We ran PBEsol on cation–anion codoped Pca2₁ HfO2 (Gd on 3.12% of cation sites, F on 1.56% of anion sites) (0 GPa, one Hf31GdO63F quasirandom supercell, spatially uniform +P to −P switching, cross-plane oxygen motion through Pbcm) (remark: the same calculation in r2SCAN+rVV10 missed its lab check; real films switch at far lower fields) and found that its theoretical intrinsic coercivity from the steepest slope of the polarization-reversal path, forward is 17.6 MV/cm and its ideal coercive field from the steepest point of the switching energy profile, backward is 17.6 MV/cm.

We ran LDA on 12.5% Ce-substituted polar orthorhombic ZrO2 (Pca21) with layer-by-layer dopant filling of adjacent cation planes normal to b (uniform switching with interconversion of polar and spacer layers, Zr28Ce4O64 supercell, no external stress) (remark: the same calculation in r2SCAN+rVV10 missed its lab check; real films switch at far lower fields) and found that its theoretical intrinsic coercivity from the steepest slope of the polarization-reversal path, forward is 5.7 MV/cm and its ideal coercive field from the steepest point of the switching energy profile, backward is 5.7 MV/cm.